HSE06 on r2SCAN geometries gives an In atom (bonded to 6 O at 2.13 to 2.43 Å) in amorphous In-Zn mixed oxide with a molar In-to-Zn ratio of 5:1 (defect-free, melt-quenched sample 3) (remark: such values missed their lab check, which had only other elements; a learned potential made the glass) a ¹¹⁵In nuclear quadrupole coupling constant (C_Q) of 182 MHz.